At the r²SCAN+rVV10//rev-vdW-DF2 level, the reaction Ru(acac)2(CO)* → Ru(acac)(CO)* + acac* on Ru(10-11) (acac: acetylacetonate) (remark: this method puts whole depositions too far uphill) shows a ΔEr (each adsorbed species calculated separately) of -0.83 eV.
According to optB88-vdW//rev-vdW-DF2, NO* decomposition to N* and O* over the silicon-terminated (021) facet of C49 TiSi₂ (indexed with a < c < b) (remark: not checked against measurements; the surface itself rearranges) has a ΔEr (each adsorbed species calculated separately) of -3.37 eV.
According to RPBE//rev-vdW-DF2, the reaction Zn(hfac)* → Zn* + hfac* on Ir(111) (hfac: hexafluoroacetylacetonate) (remark: this method puts whole depositions too far uphill) has a ΔEr (each adsorbed species calculated separately) of 0.62 eV.
According to rev-vdW-DF2, the reaction MoCl4* + B* → MoCl3* + BCl* on Mo(111) (remark: this method puts whole depositions too far uphill) has a ΔEr (each adsorbed species calculated separately) of -1.35 eV.
According to RPBE//r²SCAN+rVV10, the etch step (*Si)2(*SiH)SiH + Cl2(g) → (*Si)(*SiH)SiHCl + *SiCl (Cl2 breaking the Si-Si back bond) on Si(100) 2×1 with both atoms of every dimer bearing one H (1.18 nm² slab cell) (remark: not checked against measurements; other bonds change too) has a reaction energy relative to the separated reactants of -1.21 eV.
At the ωB97M-V//r²SCAN+rVV10 level, the ligand transfer F* + AlCl(CH3)2 → Cl* + AlF(CH3)2, which hands Cl to a top Ga atom (originally bonded to 5 F) on GaF₃(011̄2) at its fivefold site (2.01 nm² slab cell) (remark: not checked against measurements; the ligand ends on another atom) shows an energy of reaction between the separated reactants and the separated products of -0.48 eV.
According to r²SCAN+rVV10//rev-vdW-DF2, N₂H₄* dissociation to 2 NH₂* on the N/Ti termination of TiN(100) (remark: not checked against measurements) has a ΔEr (each adsorbed species calculated separately) of -1.80 eV.
According to optB88-vdW//rev-vdW-DF2, the reaction AlH(EtCp)* → Al(EtCp)* + H* on Al-terminated RuAl(100) (remark: this method puts whole depositions too far uphill) has a ΔEr (each adsorbed species calculated separately) of 0.58 eV.
At the rev-vdW-DF2 level, dissociation of adsorbed CN into adsorbed C and N atoms on the Al/Ir-terminated IrAl(110) surface (remark: not checked against measurements) shows a ΔEr (each adsorbed species calculated separately) of 1.18 eV.
At the r²SCAN+rVV10 level, the reaction [C2H5O]* + Mo(PhEt)2 → [C2H5O]Mo(PhEt)* + PhEt (Mo(PhEt)2 = bis(ethylbenzene)molybdenum) at a full inhibitor layer of ethanol (bound by EtOH → C2H5O* + ½ H2; 6.7 per nm²), less one molecule per cell, on W(110) (clean surface) (in-plane cell area 1.48 nm²) (remark: not checked against measurements; the reference layer relaxed to a lower form) shows an E(separated products) − E(separated reactants) of 2.59 eV.
At the ωB97M-V//r²SCAN+rVV10 level, the reaction O-H* + MoOF4 → O-MoF4(OH)* on methyl-terminated amorphous SiO₂ with residual OH (2.8 Si-CH₃ and 1.4 OH per nm²), a model of SiOCH (in-plane cell area 1.45 nm²) (remark: not checked against measurements; one patch of a glass that a learned potential made; the slab may have a lower form) shows an energy of the adsorbed products relative to the separated reactants of -0.08 eV.
At the rev-vdW-DF2 level, the reaction CFCOH* → CFCO* + H* on Cu(111) (remark: not checked against measurements) shows a ΔEr (each adsorbed species calculated separately) of 0.42 eV.
At the rev-vdW-DF2//r²SCAN+rVV10 level, the reaction O-H* + Mo(PhEt)2 → O-Mo(PhEt)(PhEt·H)* (Mo(PhEt)2 = bis(ethylbenzene)molybdenum) at a full inhibitor layer of bis(dimethylamino)dimethylsilane (bound by SiMe2(NMe2)2 + H* → SiC4H12N* + C2H7N; 1.8 per nm²) on amorphous Al₂O₃ surface bearing 7.2 OH groups per nm² (in-plane cell area 1.11 nm²) (remark: not checked against measurements; a spectator ligand has slipped on or left its metal; one patch of a glass that a learned potential made; the slab has a lower form) shows an energy of the adsorbed products relative to the separated reactants of 1.19 eV.
At the HSE06-D3(BJ)//r²SCAN+rVV10 level, the reaction O-H* + Hf(NMe2)4 → O-Hf(NMe2)3* + HNMe2 (Hf(NMe2)4 = tetrakis(dimethylamido)hafnium) at a full inhibitor layer of bis(dimethylamino)dimethylsilane (bound by SiMe2(NMe2)2 + H* → SiC4H12N* + C2H7N; 2.0 per nm²), less one molecule per cell, on β-Si3N4(0001) with 6.0 OH and 6.0 NH per nm² (1.50 nm² cell) (remark: not checked against measurements; the separated products may be too high; the slab has a lower form) shows an E(separated products) − E(separated reactants) of -1.80 eV.
According to r²SCAN+rVV10, the reaction O-H* + SiH4 → O-SiH3* + H2 on amorphous Si₂N₂O substrate exposing 1.7 NH₂, 3.4 OH and 3.4 NH sites per square nanometer (in-plane cell area 1.18 nm²) (remark: not checked against measurements; its edge-sharing tetrahedra may be unusually reactive; one patch of a glass that a learned potential made; the slab has a lower form) has an E(separated products) − E(separated reactants) of -1.01 eV.
According to HSE06-D3(BJ)//r²SCAN+rVV10, the reaction SiMe3(NHSiMe3) → SiMe3* + NHSiMe3* (SiMe3(NHSiMe3) = hexamethyldisilazane) on amorphous HfO2 with 6.7 OH per nm² (1.19 nm² cell) (remark: not checked against measurements; a product has no bond to the surface, and might desorb; one patch of a glass that a learned potential made) has an energy of the adsorbed products relative to the separated reactants of -1.15 eV.
At the r²SCAN+rVV10//rev-vdW-DF2 level, fluorine loss from adsorbed SiF₂I (SiF₂I* → SiFI* + F*) on the Ni/Si-terminated NiSi(010) slab with bulk axes b < a < c (remark: not checked against measurements) shows a ΔEr (each adsorbed species calculated separately) of -0.77 eV.
According to RPBE//r²SCAN+rVV10, the etch step *Al + *OH + HF(g) → *Al-F + H2O(g) (HF turning OH into H2O) on (0001) surface of AlN with three quarters of the topmost aluminum atoms capped by OH and the remainder by H₂O (1.00 nm² slab cell) (remark: not checked against measurements; the polar slab has an unscreened field; the surface is metastable, as it has a lower form) has an energy of reaction between the separated reactants and the separated products of -0.63 eV, an energy change from the separated reactants to the products as adsorbed, desorption not included of -0.01 eV and an energy change on desorption of the gaseous product of -0.62 eV.
At the RPBE//rev-vdW-DF2 level, Cl* + H₂O* → OH* + HCl* on Si-terminated Mo₅Si₃(110) (remark: not checked against measurements) shows a ΔEr (each adsorbed species calculated separately) of 0.63 eV.
According to r²SCAN+rVV10, the reaction [C4H9S]* + Ru(EtCp)2 → EtCp* + [C4H9S]Ru(EtCp) (Ru(EtCp)2 = bis(ethylcyclopentadienyl)ruthenium) at a full inhibitor layer of butanethiol (bound by BuSH + OH* → C4H9S* + H2O; 3.0 per nm²) on hydroxylated monoclinic ZrO2(-111), with 4.5 bridging OH per nm² (1.33 nm² cell) (remark: not checked against measurements) has an E(separated products) − E(separated reactants) of 3.09 eV.
According to rev-vdW-DF2, scission of surface-bound Al(CH₃)Cl into surface-bound AlCl and CH₃ on the Al termination of θ-CuAl₂(001) (remark: this method puts whole depositions too far uphill) has a ΔEr (each adsorbed species calculated separately) of 0.33 eV.
At the rev-vdW-DF2 level, the reaction ZrCp2* → Zr(Cp)* + (Cp)* on Si-terminated ZrSi2(021) (axes c < a < b) (remark: this method puts whole depositions too far uphill) shows a ΔEr (each adsorbed species calculated separately) of -0.21 eV.
At the r²SCAN+rVV10//rev-vdW-DF2 level, the surface reaction CH₂CHCH_ads → CH₂CHC_ads + H_ads on single-crystal Rh(111) (remark: not checked against measurements; the slab's lower magnetic state isn't used) shows a ΔEr (each adsorbed species calculated separately) of -0.28 eV.
At the RPBE//rev-vdW-DF2 level, the elementary step Al(N(CH₃)₂)(Cp)* → Al(Cp)* + N(CH₃)₂* on the Al/Co termination of CoAl(110) (remark: this method puts whole depositions too far uphill) shows a ΔEr (each adsorbed species calculated separately) of 0.01 eV.
At the optB88-vdW//rev-vdW-DF2 level, the rearrangement of adsorbed Ta(NH₂)Cl₂ to adsorbed Ta(HCl)(NH)Cl on the N-terminated (101̄1) surface of ε-TaN (remark: this method puts whole depositions too far uphill) shows a ΔEr (each adsorbed species calculated separately) of 1.61 eV.
According to r²SCAN+rVV10//rev-vdW-DF2, the surface reaction CCHCHCHC(ads) → CCHCHCC(ads) + H(ads) on Al/Ni-terminated NiAl(110) initially covered with 8.5 O adatoms per nm² (slab cell with a surface area of 0.94 nm²) (remark: not checked against measurements; the layer rearranges into a higher form than its reference, and a lower one may exist) has a ΔEr (each adsorbed species calculated separately) of 1.20 eV.
At the ωB97M-V//r²SCAN+rVV10 level, the etch step HCl(g) → Cl (on 1 Ni) + H (on 1 O) (HCl splitting its H-Cl bond, starting over Ni and O) on bare (100) facet of NiO (1.38 nm² slab cell) (remark: not checked against measurements; no Hubbard U) shows a reaction energy relative to the separated reactants of -1.20 eV.
At the RPBE//rev-vdW-DF2 level, the reaction MoCp2* → Mo(cyclo[CCHCHCHCH])(Cp)* + H* on Si-terminated tetragonal MoSi2(112) (remark: this method puts whole depositions too far uphill) shows a ΔEr (each adsorbed species calculated separately) of -0.94 eV.
According to RPBE//r²SCAN+rVV10, the ligand transfer Cl* + H(Me2amd) → Me2amd* + HCl (Me2amd = N,N'-dimethylacetamidinate), which hands Me2amd to a top Cu atom (originally bonded to 3 Cl) on (110) facet of CuCl (1.60 nm² slab cell) (remark: not checked against measurements; the product has a lower form; the whole slab distorted, so it may not be the real surface) has an energy of reaction between the separated reactants and the separated products of 0.80 eV and an energy change on desorption of the gaseous product of -0.16 eV.
According to r²SCAN on r²SCAN+rVV10 geometries, the reaction Si-C + NH3 → Si-NH2 + H-C of one molecule with one Si-C bond in organosilicate glass (SiCOH) with 25% of its bridges as Si-CH₂-Si (Si₃₂C₁₆O₄₈H₃₂ model) (scissile bond of 1.86 Å chosen to give a low-energy transition structure, attacked Si center bearing 2 O and 2 C, departing C bearing 2 H and 2 Si, angled 105°, 106° and 126° from that bond) (remark: the same calculation in r2SCAN+rVV10 missed its lab check on reaction energies; the glass is a bond-switching model) has an overall reaction energy from the free gas molecule and guest-free glass to the product (negative if downhill) of -0.24 eV.
According to RPBE//rev-vdW-DF2, the reaction cyclo[CH(SiH)CHCHCHCH]* → cyclo[CH(Si)CHCHCHCH]* + H* on Si-terminated TiSi(210) (axes b < c < a) (remark: not checked against measurements) has a ΔEr (each adsorbed species calculated separately) of 0.26 eV.
At the r²SCAN+rVV10//rev-vdW-DF2 level, hydrogen abstraction from Ti(CH₃CH(CH₂)CH₃)I3* by the Al-terminated Al₃Ti(110) surface to form Ti(CH₃C(CH₂)CH₃)I3* and H* (remark: this method puts whole depositions too far uphill; may include the slab's own magnetism) shows a ΔEr (each adsorbed species calculated separately) of 0.53 eV.